Computed values

Q: What does HSE06 give for Am1 Cl1 O1(101) surface (P4/nmm) (6.8 Å slab) (remark: doubtful)?
A: The theoretical band-gap energy is 2.56 eV.

Task: estimate the HSE06 result for elpasolite K2NaCrF6(110) surface (11.7 Å slab).
Answer: valence band maximum below the vacuum level 6.94 eV